Formula; System; Theory; Remark; Core-level O 1s binding energy (from the vacuum level of the adsorbate-free surface, calibrated to one measured line) [eV]; Core-level O 1s binding-energy shift (relative to the substrate's own line) [eV]
amorphous HfO2 with 6.7 F atoms/nm²; "O atom (bonded to H and C, and to Hf of the surface; donating an H bond to O) of intact adsorbed acetylacetone (enol), coverage 0.84 per nm²"; PBEsol ΔSCF on r²SCAN+rVV10 geometries; "its lab check passed, but had no case like this; one small patch, and a learned potential made the glass; the surface is metastable, as it has a lower form"; 539.82; 4.04